Computed values

| compound | symmetry | functional | result |
|---|---|---|---|
| HgRuBr6 | C2/m | r2SCAN+rVV10 | mean net atomic charge of Hg from Bader analysis 0.72 e; mean net atomic charge of Ru from Bader analysis 1.09 e; mean net atomic charge of Br from Bader analysis -0.30 e |
| K2NaMgF6 | Fm-3m | r2SCAN | mean net atomic charge of K from Bader analysis 0.90 e; mean net atomic charge of Na from Bader analysis 0.89 e; mean net atomic charge of Mg from Bader analysis 1.78 e; mean net atomic charge of F from Bader analysis -0.75 e |
| Y3Mg9Pd2 | Immm | r2SCAN | mean net atomic charge of Y from Bader analysis 1.29 e; mean net atomic charge of Pd from Bader analysis -3.46 e |
| Sr2CaCu3O6 | P4/mmm | r2SCAN+U | mean net atomic charge of Sr from Bader analysis 1.60 e; mean net atomic charge of Ca from Bader analysis 1.58 e; mean net atomic charge of Cu from Bader analysis 0.92 e; mean net atomic charge of O from Bader analysis -1.26 e |